Calculated properties

When a surface Pt atom (bonded to 9 Pt, and to Al of the adsorbate; 0.1 Å above the adsorbate-free surface's top heavy atom; one of 3 alike) beside reacted AlMe3 (split into CH3Al (on Pt) and 2 × CH3 (on Pt)) on pristine Pt(111) (areal coverage of 0.94 per square nanometer) is calculated with r²SCAN on r²SCAN+rVV10 geometries (remark: other products may be lower), the Bader charge of Pt (ground state) is -0.46 e and the Bader charge of Pt (with the core hole, counting its charge) is -0.33 e.